DFT results

Task: estimate the LAK result for the (11-20) surface of KN3 (space group R-3m) (10.3 Å film).
Answer: valence band maximum below the vacuum level 5.0 eV

Task: estimate the HSE06 result for the (001) surface of NiSiO3 (space group C2/c) (9.7 Å film) (remark: doubtful: the cells may differ in a second way, such as a distortion that only some of them made, so their differences needn't come from the stated change).
Answer: valence band maximum below the vacuum level 7.6 eV

Q: What does r2SCAN+D3(BJ) give for an ultrathin sheet of MgI2 (space group P3m1) (4 layers)?
A: The valence band maximum below the vacuum level is 6.7 eV.

Task: estimate the LDA result for a (010)-oriented surface of Ga2AlAsSe3 (space group Cm) (9.7 Å film) (remark: doubtful: the cell's symmetry or starting geometry may have kept it from a lower structure).
Answer: valence band maximum below the vacuum level 5.1 eV